r2SCAN+rVV10 with HSE06 band edges predicts that the hydrogen interstitial (H_i) in BiSbTe3 (R3m, #160) (at the defect's most favorable μ limit) (remark: further charges may be stable) has a formation energy at the VBM for charge state +1 of 1.22 eV and a formation energy at the VBM for charge state -1 of 2.45 eV. r2SCAN with HSE06 band edges gives gallium on the germanium site (Ga_Ge) in LT-TiPtGe (at the defect's most favorable μ limit) a defect formation energy at mid-gap of -0.25 eV.